DFT results

| Crystal | Symmetry | Case | Functional | Remark | Result |
|---|---|---|---|---|---|
| As1 Ca1 F1 Rh1 | No. 129 | neutral vacant Ca site, periodic cell with 32 atoms | SG4 | - | average DOS within approximately ±0.4 eV of the Fermi level 0.353 states/eV per atom |
| La2Pt3PdSn2 | P3m1 | - | r2SCAN meta-GGA | - | average DOS within approximately ±0.4 eV of the Fermi level 0.565 states/eV per atom |
| Al1 Pt5 Si1 | No. 123 | Cd dopant on an Al site, site fraction 1/4 | SOGGA11 | doubtful | substitutional energy 2.50 eV |
| cotunnite hafnium oxide | No. 62 | Cu dopant on a Hf site, site fraction 1/16 | DFT (PBEsol) | - | total spin magnetic moment of the cell 1.056 μ_B; maximum atom-resolved spin moment 0.536 μ_B |
| wurtzite-stannite Cu$_2$HgSiS$_4$ | - | C dopant on a S site (site 3 of 3), C doping level: 12.5% | MGGAC | doubtful | computed maximum gap around the Fermi energy 0.944 eV |
| Nb2PtGa3 | P63/mmc | neutral Pt vacancy, 36-atom cell | LDA (VWN) | - | average DOS within approximately ±0.4 eV of the Fermi level 0.427 states/eV per atom |
| Pt1 S8 Se2 Sn4 | No. 156 | Sb dopant on a Sn site (site 2 of 4), Sb doping level: 8.33% | r2SCAN+D3(BJ) | - | computed electronic gap between occupied and empty levels 0.000 eV |
| Cd6 S5 Se1 | No. 10 | P dopant on a Se site, site fraction 1/4 | DFT (PBEsol) | - | substitutional energy 1.82 eV |
| Hg1 Mg1 S3 Zn1 | No. 156 | Ag dopant on a Hg site (site 2 of 2), site fraction 1/6 | r2SCAN meta-GGA | - | cell parameter a 3.968 Å; cell length c 19.77 Å; average distance from the dopant site to its 4 nearest neighbors 2.486 Å; volume change per atom -0.801 % |
| Al3 As4 Ga4 P3 | No. 8 | neutral H in an interstitial position, 28-atom supercell, elemental reference states | PET-OMat-S (machine-learned potential) | - | E$_{form}$ 1.23 eV |
| Fe4 Pt5 | No. 139 | - | DFT (PBEsol) | - | average DOS within approximately ±0.4 eV of the Fermi level 0.987 states/eV per atom; spin polarization near the Fermi level -42.21 %; maximum atom-resolved spin moment 2.927 μ_B |
| Br2 Cl2 Cs2 Pb1 | No. 139 | (100) facet, 8.4 Å slab | DFT (PBEsol) | - | IP 5.30 eV |
| Br2 Cl4 Pd1 Tl2 | No. 139 | (100) facet, 10.4 Å slab | vdW-DF-C09 | - | electron affinity χ 6.22 eV |
| MnCoPd2Ni8 | P-1 | - | DFT-LDA | - | net magnetic moment μ 0.87 Bohr magnetons per atom |
| Mo2 S5 Se3 Sn2 | No. 8 | - | HSE06+D3 | - | average layer-to-layer distance 6.396 Å |
| Ga2 In3 N8 Y3 | No. 6 | neutral vacant Ga site (site 2 of 2), periodic cell with 32 atoms | DD-r2SCANH | - | computed maximum gap around the Fermi energy 1.774 eV; computed electronic gap between occupied and empty levels 1.774 eV; total spin magnetic moment of the cell 3 μ_B; maximum atom-resolved spin moment 0.724 μ_B |